First-principles data

| compound | space group | method | remark | result | experimental value |
|---|---|---|---|---|---|
| Al₅NbTi₂ | I4/mmm, #139 | DFT (PBEsol) | - | C33 204.2 GPa; C44 109.9 GPa; polycrystalline Poisson's ratio ν (Hill average) 0.238; polycrystalline P-wave velocity 7.361 km s⁻¹; transverse sound velocity vt of the polycrystalline aggregate 4.317 km s⁻¹; θD from the mean sound velocity 569.2 K | - |
| Ta4Mo3 | R3m | DFT (PBEsol) | - | C33 343.1 GPa; C44 88.26 GPa; polycrystalline Poisson's ratio ν (Hill average) 0.360; polycrystalline P-wave velocity 4.809 km s⁻¹; transverse sound velocity vt of the polycrystalline aggregate 2.248 km s⁻¹; θD from the mean sound velocity 296.0 K | - |
| Sr2CaAs2O8 | R-3m | DFT (PBEsol) | - | C33 221.5 GPa; C44 28.53 GPa; highest zone-center phonon frequency of the computed cell 900.8 cm-1; polycrystalline Poisson's ratio ν (Hill average) 0.314; polycrystalline P-wave velocity 5.633 km s⁻¹; transverse sound velocity vt of the polycrystalline aggregate 2.932 km s⁻¹ | - |
| Sc4C2SSe | P-6m2 | DFT (PBEsol) | - | C33 264.1 GPa; C44 96.51 GPa; polycrystalline Poisson's ratio ν (Hill average) 0.213; polycrystalline P-wave velocity 7.703 km s⁻¹; transverse sound velocity vt of the polycrystalline aggregate 4.654 km s⁻¹; θD from the mean sound velocity 616.2 K | - |
| Cr₂MoN₄Nb | P3m1, #156 | DFT (r2SCAN) | - | C33 797.2 GPa; C44 222.2 GPa; polycrystalline Poisson's ratio ν (Hill average) 0.237; polycrystalline P-wave velocity 9.081 km s⁻¹; transverse sound velocity vt of the polycrystalline aggregate 5.333 km s⁻¹; θD from the mean sound velocity 839.2 K | - |
| S₂Se₆TaW₃ | P6̄m2, #187 | rVV10 | - | C33 57.54 GPa; C44 11.82 GPa; polycrystalline Poisson's ratio ν (Hill average) 0.254 | - |
| GeLaNNi | P4/nmm, #129 | DFT (PBEsol) | - | C33 263.8 GPa; C44 74.15 GPa; polycrystalline Poisson's ratio ν (Hill average) 0.304; polycrystalline P-wave velocity 5.428 km s⁻¹; transverse sound velocity vt of the polycrystalline aggregate 2.880 km s⁻¹; θD from the mean sound velocity 383.0 K | - |
| Ba₆NiSr₈ | R3̄, #148 | DFT (PBEsol) | - | C33 26.51 GPa; C44 5.69 GPa; polycrystalline Poisson's ratio ν (Hill average) 0.265; polycrystalline P-wave velocity 2.430 km s⁻¹; transverse sound velocity vt of the polycrystalline aggregate 1.373 km s⁻¹; θD from the mean sound velocity 122.2 K | - |
| BaPd₂Sb₂Zr | P3̄m1, #164 | DFT (PBEsol) | - | C33 85.69 GPa; C44 29.60 GPa; polycrystalline Poisson's ratio ν (Hill average) 0.347; polycrystalline P-wave velocity 3.718 km s⁻¹; transverse sound velocity vt of the polycrystalline aggregate 1.798 km s⁻¹; θD from the mean sound velocity 208.5 K | - |
| Ga₃Nb₂Pt | P6₃/mmc, #194 | DFT (PBEsol) | - | C33 342.0 GPa; C44 84.95 GPa; polycrystalline Poisson's ratio ν (Hill average) 0.294; polycrystalline P-wave velocity 5.347 km s⁻¹; transverse sound velocity vt of the polycrystalline aggregate 2.886 km s⁻¹; θD from the mean sound velocity 386.6 K | - |
| YZr3Cu2 | P4mm | DFT (r2SCAN) | - | C33 137.9 GPa; C44 49.28 GPa; polycrystalline Poisson's ratio ν (Hill average) 0.312; polycrystalline P-wave velocity 4.714 km s⁻¹; transverse sound velocity vt of the polycrystalline aggregate 2.466 km s⁻¹; θD from the mean sound velocity 300.3 K | - |
| Co₂GaHf | P6₃/mmc, #194 | hybrid DFT (HSE06) | - | C33 277.9 GPa; C44 75.96 GPa; polycrystalline Poisson's ratio ν (Hill average) 0.336 | - |
| CaNi₄Sb₂ | I4/mcm, #140 | DFT (PBEsol) | - | C33 249.4 GPa; C44 44.94 GPa; polycrystalline Poisson's ratio ν (Hill average) 0.375; polycrystalline P-wave velocity 4.756 km s⁻¹; transverse sound velocity vt of the polycrystalline aggregate 2.126 km s⁻¹; θD from the mean sound velocity 283.8 K | - |
| AgSi₂SrZn | I4̄m2, #119 | DFT (PBEsol) | - | C33 156.7 GPa; C44 63.14 GPa; polycrystalline Poisson's ratio ν (Hill average) 0.230; polycrystalline P-wave velocity 5.180 km s⁻¹; transverse sound velocity vt of the polycrystalline aggregate 3.069 km s⁻¹; θD from the mean sound velocity 379.5 K | - |
| Ga₆Ir₄Y | I4̄2m, #121 | DFT (PBEsol) | - | C33 226.0 GPa; C44 34.05 GPa; polycrystalline Poisson's ratio ν (Hill average) 0.391; polycrystalline P-wave velocity 4.277 km s⁻¹; transverse sound velocity vt of the polycrystalline aggregate 1.813 km s⁻¹; θD from the mean sound velocity 234.2 K | - |
| AgAs₂PdSr | P4/nmm, #129 | DFT (PBEsol) | - | C33 129.1 GPa; C44 37.30 GPa; polycrystalline Poisson's ratio ν (Hill average) 0.346; polycrystalline P-wave velocity 4.148 km s⁻¹; transverse sound velocity vt of the polycrystalline aggregate 2.014 km s⁻¹; θD from the mean sound velocity 246.7 K | - |
| CuNbTi | P4/nmm, #129 | DFT (PBEsol) | - | C33 246.5 GPa; C44 57.68 GPa; polycrystalline Poisson's ratio ν (Hill average) 0.331; polycrystalline P-wave velocity 5.536 km s⁻¹; transverse sound velocity vt of the polycrystalline aggregate 2.784 km s⁻¹; θD from the mean sound velocity 376.3 K | - |
| BaMgZn₂ | R3̄m, #166 | hybrid DFT (HSE06) | - | C33 49.04 GPa; C44 3.08 GPa; polycrystalline Poisson's ratio ν (Hill average) 0.344 | - |
| La4RhPd | P4/mcc | DFT (PBEsol) | - | C33 43.87 GPa; C44 6.46 GPa; polycrystalline Poisson's ratio ν (Hill average) 0.438; polycrystalline P-wave velocity 2.717 km s⁻¹; transverse sound velocity vt of the polycrystalline aggregate 0.900 km s⁻¹; θD from the mean sound velocity 101.8 K | - |
| C₂InNb₄P | P6̄m2, #187 | DFT (PBEsol) | - | C33 311.7 GPa; C44 140.6 GPa; polycrystalline Poisson's ratio ν (Hill average) 0.252; polycrystalline P-wave velocity 6.676 km s⁻¹; transverse sound velocity vt of the polycrystalline aggregate 3.844 km s⁻¹; θD from the mean sound velocity 521.8 K | - |
| MgSc5Zn4 | P4/mmm | DFT (PBEsol) | - | C33 79.93 GPa; C44 68.18 GPa; polycrystalline Poisson's ratio ν (Hill average) 0.272; polycrystalline P-wave velocity 5.236 km s⁻¹; transverse sound velocity vt of the polycrystalline aggregate 2.932 km s⁻¹; θD from the mean sound velocity 364.3 K | - |
| BiLa₂Te | I4₁/amd, #141 | DFT (PBEsol) | - | C33 148.2 GPa; C44 14.55 GPa; polycrystalline Poisson's ratio ν (Hill average) 0.285; polycrystalline P-wave velocity 3.574 km s⁻¹; transverse sound velocity vt of the polycrystalline aggregate 1.961 km s⁻¹; θD from the mean sound velocity 201.0 K | - |
| Cs2ZnSnSe4 | I-42m | DFT (PBEsol) | - | C33 78.02 GPa; C44 9.43 GPa; highest zone-center phonon frequency of the computed cell 242.8 cm-1; polycrystalline Poisson's ratio ν (Hill average) 0.274; polycrystalline P-wave velocity 2.699 km s⁻¹; transverse sound velocity vt of the polycrystalline aggregate 1.506 km s⁻¹ | - |
| GaNb₃Ru₄ | R3̄m, #166 | hybrid DFT (HSE06) | - | C33 376.7 GPa; C44 39.54 GPa; polycrystalline Poisson's ratio ν (Hill average) 0.388 | - |
| rutile HfO₂ | P4₂/mnm, #136 | DFT (r2SCAN) | doubtful: two programs disagree under PBEsol | C33 488.2 GPa; polycrystalline Poisson's ratio ν (Hill average) 0.294 | HfO2 (phase not stated): Poisson's ratio 0.2 |
| La2Ni3Ge | P-6m2 | DFT (PBEsol) | - | C33 121.2 GPa; C44 30.77 GPa; polycrystalline Poisson's ratio ν (Hill average) 0.366; polycrystalline P-wave velocity 4.240 km s⁻¹; transverse sound velocity vt of the polycrystalline aggregate 1.950 km s⁻¹; θD from the mean sound velocity 243.4 K | - |
| Fe2P-type GePt₂ | P6̄2m, #189 | DFT (r2SCAN) | - | C33 209.6 GPa; C44 73.35 GPa; polycrystalline Poisson's ratio ν (Hill average) 0.410; polycrystalline P-wave velocity 3.812 km s⁻¹; transverse sound velocity vt of the polycrystalline aggregate 1.487 km s⁻¹; θD from the mean sound velocity 201.4 K | - |
| Ag₂AuBiCa₄ | R3̄m, #166 | HISS | - | C33 47.51 GPa; C44 19.98 GPa; polycrystalline Poisson's ratio ν (Hill average) 0.286; polycrystalline P-wave velocity 3.192 km s⁻¹; transverse sound velocity vt of the polycrystalline aggregate 1.747 km s⁻¹; θD from the mean sound velocity 193.4 K | - |
| CuMgY | P6̄2m, #189 | hybrid DFT (HSE06) | - | C33 70.09 GPa; C44 31.03 GPa; polycrystalline Poisson's ratio ν (Hill average) 0.348; polycrystalline P-wave velocity 4.344 km s⁻¹; transverse sound velocity vt of the polycrystalline aggregate 2.098 km s⁻¹; θD from the mean sound velocity 251.6 K | - |
| CaCu₂MgP₂ | P3̄m1, #164 | DFT (PBEsol) | - | C33 96.01 GPa; C44 35.38 GPa; polycrystalline Poisson's ratio ν (Hill average) 0.267; polycrystalline P-wave velocity 5.867 km s⁻¹; transverse sound velocity vt of the polycrystalline aggregate 3.308 km s⁻¹; θD from the mean sound velocity 432.0 K | - |
| Rh2Ni2AsP | P4mm | DFT (PBEsol) | - | C33 416.2 GPa; C44 83.10 GPa; polycrystalline Poisson's ratio ν (Hill average) 0.341; polycrystalline P-wave velocity 5.949 km s⁻¹; transverse sound velocity vt of the polycrystalline aggregate 2.925 km s⁻¹; θD from the mean sound velocity 423.8 K | - |
| NbNiP₂ | P6₃/mmc, #194 | DFT (PBEsol) | - | C33 388.1 GPa; C44 151.1 GPa; polycrystalline Poisson's ratio ν (Hill average) 0.257; polycrystalline P-wave velocity 7.364 km s⁻¹; transverse sound velocity vt of the polycrystalline aggregate 4.214 km s⁻¹; θD from the mean sound velocity 582.3 K | - |